Calculated properties

adsorbate-free Ir (111) facet, N atom (in C6H18N3Ti; bonded to 2 C and Ti) of the adsorbed product of the step Ti(NMe2)4 → Ti(NMe2)3* + NMe2*, coverage 0.98 per nm² by PBEsol ΔSCF on r2SCAN+rVV10 geometries (remark: not checked against measurements; the product may have lower forms; the hole is probably overscreened in this small cell) → N 1s binding energy shift with respect to N bound to 2 C and one Ti in gas-phase TDMAT (work function of the adsorbate-free surface added) 0.58 eV
adsorbate-free Rh (111) facet, N atom (in C2H6N; bonded to 2 C, and to 2 Rh of the surface) of the adsorbed product of the step SiMe3(NMe2) → SiMe3* + NMe2*, coverage 1.01 per nm² by RPBE ΔSCF on r2SCAN+rVV10 geometries (remark: not checked against measurements; the product may have lower forms) → core-level N 1s binding-energy shift (relative to N bonded to 2 C and Si in gaseous SiMe3(NMe2), after adding the adsorbate-free surface's work function) -0.27 eV
hydroxylated m-HfO<sub>2</sub>(-111) surface with terminal OH, bridging OH and H<sub>2</sub>O coverages of 2.3, 2.3 and 2.3 nm⁻², N atom (in C6H18N3Zr; bonded to 2 C and Zr; one of 2 alike) of the adsorbed product of the step O-H* + Zr(NMe2)4 → O-Zr(NMe2)3* + HNMe2, coverage 0.76 per nm² by r2SCAN ΔSCF on r2SCAN+rVV10 geometries (remark: not checked against measurements; the product may have lower forms) → N 1s BE shift vs. N bonded to 2 C and Zr in TDMAZ vapor -0.34 eV, N 1s core-level shift excluding final-state screening (vs. N coordinated to 2 C and one Zr in Zr(NMe2)4 gas) 0.57 eV, final-state effect in the N 1s core-level binding energy shift with respect to N coordinated to 2 C and Zr in gas-phase TDMAZ -0.91 eV
h-boron nitride (space group P6<sub>3</sub>/mmc, No. 194), beryllium-hydrogen pair (Be<sub>B</sub>–H<sub>i</sub>), at the measured lattice, charge 0, atom: N with 2 B at 1.40 to 1.41 Å and 1 Be at 1.54 Å, 1.5 Å from the defect by HSE06 ΔSCF on r2SCAN geometries (remark: such values missed their lab check) → ΔE<sub>B</sub>(N 1s) relative to the perfect crystal -1.41 eV
TiSi<sub>2</sub>(001) (Strukturbericht C54, clean surface), N atom (bonded to H, C and Si, and to Si of the surface) of intact adsorbed SiH2(NHtBu)2, coverage 0.64 per nm² by PBEsol ΔSCF on r2SCAN+rVV10 geometries (remark: not checked against measurements; the thin slab distorts; the surface is metastable, as it has a lower form; at best metastable, as a reacted form is lower) → core-level N 1s binding-energy shift (relative to N bonded to H, C and Si in gaseous SiH2(NHtBu)2, after adding the adsorbate-free surface's work function) -0.63 eV
orthorhombic Hf0.5Zr0.5O2 between TiN(111) electrodes, N atom (bonded to 4 Ti at 1.85 to 2.42 Å; 2.2 Å from the defect's centre; 0.4 Å into the electrode from the electrode's outer plane that the polarization points towards) at interstitial O (2.6 Å into the electrode from the electrode's outer plane that the polarization points towards) in a stack by PBEsol ΔSCF on r2SCAN geometries (remark: atoms' shifts narrowly missed their lab check; one small model of the interface; a lower structure may be missing; the stack's own moments are left out) → E<sub>B</sub>(N 1s, with defect) − E<sub>B</sub>(N 1s, same atom without defect) -1.08 eV, N 1s chemical shift due to initial-state effects, relative to the same atom in the defect-free system -0.78 eV, final-state (screening) contribution to the N 1s binding energy shift relative to the same atom in the defect-free structure -0.30 eV
β-Si3N4(0001) with 6.0 NH2 and 6.0 NH per nm², N atom (in C2H10N3Si; bonded to H, N and Si) of the adsorbed product of the step N-SiH(NMe2)2* + N2H4 → N-SiH(NMe2)(NHNH2)* + HNMe2 (earlier: SiH(NMe2)3 binds at N-H and loses NMe2 as HNMe2), coverage 0.67 per nm² by PBEsol ΔSCF on r2SCAN+rVV10 geometries (remark: not checked against measurements; the product may have lower forms) → N 1s CLS vs. the N site with 2 H and one N as bonded neighbors in gas-phase N<sub>2</sub>H<sub>4</sub> -2.73 eV
Ru(0001) slab with H adatoms in threefold fcc sites at full monolayer coverage, N atom (in C16H41HfN4, which has no bond to the surface; bonded to 2 C and Hf; one of 3 alike) of reacted Hf(NEt2)4 (turned into C16H41HfN4 (with H from the slab, with no bond to the surface)), coverage 0.63 per nm² by RPBE ΔSCF on r2SCAN+rVV10 geometries (remark: not checked against measurements; other products may be lower; the hole is probably overscreened in this small cell) → core-level N 1s binding-energy shift (relative to N bonded to 2 C and Hf in gaseous Hf(NEt2)4, after adding the adsorbate-free surface's work function) 0.99 eV
Si<sub>3</sub>N<sub>4</sub>/GaN (polar faces), N atom (bonded to 1 H at 1.02 Å and 2 Si at 1.75 to 1.89 Å; 3.5 Å from the defect's centre; 1.9 Å into the amorphous Si3N4 from the interface at the N face (000-1) of GaN) at an N vacancy (charge -1; 5.3 Å into the amorphous Si3N4 from the interface at the N face (000-1) of GaN) in a stack by r2SCAN ΔSCF on HSE06 geometries (remark: atoms' shifts narrowly missed their lab check; one small model of the interface) → E<sub>B</sub>(N 1s, with defect) − E<sub>B</sub>(N 1s, same atom without defect) -0.71 eV
Si3N4 on the polar faces of Al0.25Ga0.75N, N atom (bonded to 2 Al at 1.76 to 1.83 Å and 1 Ga at 1.89 Å; 2.8 Å from the defect's centre; 1.2 Å into the Al0.25Ga0.75N from the interface at the N face (000-1) of Al0.25Ga0.75N) at an N vacancy (charge +3; 3.3 Å into the Al0.25Ga0.75N from the interface at the N face (000-1) of Al0.25Ga0.75N) in a stack by HSE06 ΔSCF (remark: atoms' shifts narrowly missed their lab check; one small model of the interface; not converged with the cell's size) → E<sub>B</sub>(N 1s, with defect) − E<sub>B</sub>(N 1s, same atom without defect) -0.64 eV
amorphous InGaZnO4 with 6.9 OH per nm², N atom (in C11H24N3Zr; bonded to 2 C and Zr, and to Ga of the surface) of reacted ZrCp(NMe2)3 (turned into C11H24N3Zr (with H from the slab, on Ga and O)), coverage 0.86 per nm² by r2SCAN ΔSCF on r2SCAN+rVV10 geometries (remark: not checked against measurements; one small patch, and a learned potential made the glass; the surface is metastable, as it has a lower form; other products may be lower) → N 1s CLS relative to gas-phase ZrCp(NMe2)3 reference (N bonded to 2 C and Zr, mean over 3 atoms) 0.89 eV, initial-state part of the N 1s shift (relative to N bonded to 2 C and Zr in gaseous ZrCp(NMe2)3, a mean over 3 such atoms) 1.73 eV, final-state (screening) part of the N 1s shift (relative to N bonded to 2 C and Zr in gaseous ZrCp(NMe2)3, a mean over 3 such atoms) -0.84 eV
hydroxyl-terminated α-Al<sub>2</sub>O<sub>3</sub>(0001) at a bridging OH coverage of 15.3 nm⁻², N atom (in a molecule with no bond to the surface; bonded to H, N and C; donating an H bond to O) of intact adsorbed benzotriazole, coverage 0.73 per nm² by r2SCAN ΔSCF on r2SCAN+rVV10 geometries (remark: not checked against measurements) → core-level N 1s binding-energy shift (relative to N bonded to H, C and N in gaseous benzotriazole) -1.77 eV, initial-state part of the N 1s shift (relative to N bonded to H, C and N in gaseous benzotriazole) -0.80 eV, final-state (screening) part of the N 1s shift (relative to N bonded to H, C and N in gaseous benzotriazole) -0.97 eV